Simulation summary

We ran LAK on r2SCAN geometries on an In atom (bonded to 7 O; 3.97 Å from the defect) at an O vacancy holding one H (charge +1; as H on metal; the missing O was bonded to 2 In and 2 Zn; nearest metals Zn at 1.9 Å, In at 2.0 Å, Zn at 2.3 Å, In at 2.4 Å and Ga at 3.4 Å) in amorphous phase of InGaZnO₄ (3 K/ps quench) (remark: such values missed their lab check, which had only other elements; a learned potential made the glass) and found that its quadrupole coupling C_Q of ¹¹⁵In is -190 MHz.